Simulation summary

According to r2SCAN+rVV10//rev-vdW-DF2, bond scission in Ir(CH$_{2}$CHCH$_{2}$)(CO)$_{3}$* to give Ir(CH$_{2}$CHCH$_{2}$)(CO)$_{2}$* and CO* on Ir(211) with a pre-existing CH$_{2}$CHCH$_{2}$ adlayer of density 2.2 nm⁻² (periodic surface cell of 1.82 square nanometres) (remark: the same calculation in rev-vdW-DF2 missed its lab check on clean surfaces' barriers; it may split as it lands) has an activation energy from the adsorbed reactant of 0.16 eV.
According to rev-vdW-DF2, the reaction cyclo[C(CH3)CH2CH2CH2CH2]* → cyclo[C(CH3)CH2CH2CH2CH]* + H* on Hf/N-terminated HfN(100) (remark: this method missed its lab check) has an activation energy from the adsorbed reactant of 1.16 eV.
At the RPBE//rev-vdW-DF2 level, the reaction acac* → CH3C(O)CHC(CH2)O* + H* on Rh(100) (acac: acetylacetonate) shows an activation energy from the adsorbed reactant of 0.65 eV.
According to optB88-vdW//rev-vdW-DF2, Al(Me-amd)(CH$_{3}$)* → Al(Me-amd)* + CH$_{3}$* on the Al/Ru-terminated RuAl(110) surface (Me-amd: N,N'-dimethylacetamidinate) (remark: the same calculation in rev-vdW-DF2 missed its lab check) has an activation energy from the adsorbed reactant of 0.16 eV.
According to r2SCAN+rVV10//rev-vdW-DF2, RuO(chd)* → RuO* + chd* on the Ru(0001) surface (chd: 1,3-cyclohexadiene) (remark: the same calculation in rev-vdW-DF2 missed its lab check; an adsorbate's ring lies on the surface, and has nearly left its metal; the barrier may be too low, as DFT didn't follow the whole path) has an activation energy from the adsorbed reactant of 0.92 eV.
At the r2SCAN+rVV10//rev-vdW-DF2 level, the reaction HBr* → Br* + H* on Al-terminated Al3Ti(110) precovered with 8.6 Br per nm² (1.4 nm² cell) (remark: the same calculation in rev-vdW-DF2 missed its lab check on clean surfaces' barriers; the surface itself rearranges; the layer rearranges into a lower form than its reference; the layer has a lower arrangement that the search missed; counts from the reactant's rearranged layer; may include a further rebuilding of the surface) shows an activation energy from the adsorbed reactant of 0.94 eV.
According to optB88-vdW//rev-vdW-DF2, the reaction SiHBr2* → SiBr2* + H* on Mo/Si-terminated tetragonal MoSi2(110) (remark: the same calculation in rev-vdW-DF2 missed its lab check) has an activation energy from the adsorbed reactant of 0.75 eV.
At the rev-vdW-DF2 level, the reaction cyclo[CH2CH2CHCHCH]* → CpH* + H* on Al-terminated D023-ZrAl3(110) (remark: this method missed its lab check) shows an activation energy from the adsorbed reactant of 1.15 eV.
At the r2SCAN+rVV10//rev-vdW-DF2 level, CHCHCH(a) → C$_{2}$H$_{2}$(a) + CH(a), CoSi$_{2}$(110), Co/Si termination (remark: the same calculation in rev-vdW-DF2 missed its lab check; the barrier may be too low, as DFT didn't follow the whole path; a much lower path may exist) shows an activation energy from the adsorbed reactant of 2.32 eV.
According to RPBE//rev-vdW-DF2, CH$_{3}$CH$_{2}$OH* → CH$_{2}$CH$_{2}$OH* + H* on Mo(110) precovered with 1.7 C$_{6}$H$_{6}$/nm² (periodic surface cell of 1.75 square nanometres) (remark: the reactant is unbound in this method, so this means little) has an activation energy from the adsorbed reactant of 0.83 eV.
At the r2SCAN+rVV10//rev-vdW-DF2 level, H elimination from AlH(N(CH$_{3}$)$_{2}$)* on Al-terminated Ni$_{2}$Al$_{3}$(10$\bar{1}$1), yielding Al(N(CH$_{3}$)$_{2}$)* + H* (remark: the same calculation in rev-vdW-DF2 missed its lab check; an earlier saddle may be higher) shows an activation energy from the adsorbed reactant of 0.65 eV.
At the optB88-vdW//rev-vdW-DF2 level, the elementary step cyclo[CH$_{2}$CH$_{2}$CH$_{2}$CHCH]* → cyclo[CH$_{2}$CH$_{2}$CHCHCH]* + H* on ZrSi$_{2}$(021) with Si termination (lattice setting c < a < b) (remark: the same calculation in rev-vdW-DF2 missed its lab check) shows an activation energy from the adsorbed reactant of 1.12 eV and a transition-state energy relative to the gas-phase reactant of -0.17 eV.